the reaction SiH3N(C(CH3)(NCH3))(CH3)* → SiH2N(C(CH3)(NCH3))(CH3)* + H* on Ru(10-15) / optB88-vdW//rev-vdW-DF2 (remark: not checked against measurements) / reaction energy (each species adsorbed separately) -0.30 eV
the reaction MoO(OH)Cl2* → MoOCl2* + OH* on Mo(111) / optB88-vdW//rev-vdW-DF2 (remark: this method puts whole depositions too far uphill) / reaction energy (each species adsorbed separately) -0.13 eV